First-principles data

Q: What does GGA-PBEsol give for Mg3ZnGe8 (R-3m)?
A: The E$_{form}$ is 0.01 eV/atom.

Q: What does PET-OMat-S (machine-learned potential) give for Al$_{2}$In$_{2}$NP$_{3}$ (#8)?
A: The E$_{form}$ is -0.33 eV/atom.

Q: What does DFT-LDA give for MgSSeTe$_{2}$Zn$_{3}$ (#6)?
A: The E$_{form}$ is -0.63 eV/atom.

Task: estimate the GGA-PBEsol result for NiPd$_{5}$Ta$_{4}$ (#65).
Answer: E$_{form}$ -0.31 eV/atom